Within r2SCAN, a Si vacancy paired with interstitial H in 4H-SiC (P63mc) (4H polytype, charge -3, Cs symmetry, local vibrational mode: the 2nd highest of 3 found about its light atoms, a bend or wag of H across its bond to C) (remark: further local modes may be missing) is found to have a fractional contribution of the defect's hydrogen atom to the kinetic energy of the mode of 0.66, a fractional contribution to the mode kinetic energy from a C neighbour 1.10 Å away from the H of the defect of 0.22 and an angle between the c axis and the displacement of the defect H atom of 21 deg. Within transition-state theory on optB88-vdW//r2SCAN+rVV10 (no better than guessing on published processes), the initial uptake of (cyclopentadienyl)tris(dimethylamido)hafnium after the inhibitor N,N-dimethylaniline (100 Pa; a layer with a one-molecule gap in each cell wherever it stays) on bare W(110) surface relative to amorphous SiO2 with 4.1 OH nm⁻² (at 10 Pa precursor) (remark: r2SCAN+rVV10 missed its lab check on sticking probabilities; first steps on ideal surfaces, not a film's selectivity; one patch of a glass that a learned potential made; the slab has a lower form; this approach missed its lab check on selectivity) is found to have a log10 of the uptake selectivity for W(110) over SiO2 (ratio of rates) at 150 °C of 0.0, a log10 of the uptake selectivity for W(110) over SiO2 (ratio of rates) at 250 °C of 0.0 and a log10 of the uptake selectivity for W(110) over SiO2 (ratio of rates) at 350 °C of -0.1. a shorted capacitor of tetragonal (P4mm) PbTiO3 (001) between Rh-ended RhAl(001) electrodes (17 cation planes thick, ending in PbO, CsCl-type RhAl strained to fit the film, abrupt single-domain model) was studied in LDA on r2SCAN+rVV10 geometries (remark: the same calculation in HSE06 missed its lab check; the electrode is strained by up to 7.8%), where its electron Schottky barrier height with polarization pointing away from the interface equals 0.72 eV, its electron injection barrier at the electrode to which the polarization points equals 0.42 eV, its p-type SBH (polarization away from the interface) equals 0.91 eV and its hole Schottky barrier height with polarization pointing toward the interface equals 1.22 eV. Within scalar-relativistic r2SCAN, an isolated pair of neutral Cr and Pd atoms (lowest electronic state found, classical scattering by the repulsive part of the potential, Pd striking Cr at rest, by laboratory energy) (remark: not checked against measurements) is found to have a nuclear stopping cross-section ε_n at an incident energy of 305 eV of 514 eV Å², a nuclear stopping cross-section ε_n at an incident energy of 914 eV of 979 eV Å², a nuclear stopping cross-section ε_n at an incident energy of 3047 eV of 1840 eV Å² and a nuclear stopping cross-section ε_n at an incident energy of 9140 eV of 2920 eV Å². Within r2SCAN ΔSCF on r2SCAN+rVV10 geometries, an O atom (bonded to Ru, and to 3 Cu of the surface; one of 3 alike) of intact adsorbed RuO4 on uncovered (111) face of copper (coverage 1.14 × 10¹⁴ cm⁻²) (remark: its lab check passed, but had no case like this) is found to have an O 1s binding energy (referenced to the Fermi level, calibrated to one measured line) of 529.66 eV. A substitutional Ge impurity paired with interstitial C in diamond cubic Si (charge +1, Cs symmetry, local vibrational mode: the 2nd highest of 2) was studied in RPBE at r2SCAN's lattice, where its harmonic mode frequency ω (64-site supercell, Brillouin zone sampled at one point) equals 845 cm^-1. C2/m β-Ga2O3 with 8.33% B-for-Ga substitution (3.2×10²¹ dopants per cm³) (neutral dopant in a periodic supercell, site coordinated by 4 O, undoped r2SCAN lattice parameters, without SOC) was studied in HSE06 on r2SCAN geometries (remark: not checked against measurements), where its scattering potential of the dopant for conduction electrons (product of cell volume and r.m.s. matrix element, wave vector change 0.87 Å⁻¹, 1.74 eV from the band edge) equals 58 eV Å³. Within rev-vdW-DF2, the band of the C-C stretch of CH2 bonded to C and Si (mixed with the C-C stretch of CH3 bonded to C; skeletal bend at Si bonded to C and three O; the higher in wavenumber of 2 such; one mode per cell) at the reacting site after the step O-H* + Si(nPr)(OMe)3 → O-Si(nPr)(OMe)2* + MeOH on α-cristobalite SiO2(101) slab bearing 4.9 single silanols (≡Si-OH) per square nanometer of surface (computational cell 1.6 nm² in area) (remark: the product may have lower forms) is found to have a mean internuclear distance r of the bonds taking part in the stretch of 1.542 angstrom.